Calculated properties

Calculations on Hf2TaAl (P4/mmm) with GGA-PBEsol (remark: without LO-TO splitting) yield a top zone-centre optical mode of 293 cm⁻¹.
Calculations on SrThF6 (Fm-3m) with r2SCAN+SOC yield a formation energy from the elements of -4.26 eV atom⁻¹.
Calculations on Cu4ZnGe2 (P4/mmm) with r2SCAN+SOC (remark: doubtful: it includes the strain energy of another functional's geometry) yield a formation energy from the elements of 0.09 eV atom⁻¹.
Calculations on TiRu2MoN4 (P3m1) with r²SCAN yield an electronic density of states near the Fermi level (within about 0.2 eV) of 0.669 states/eV per atom.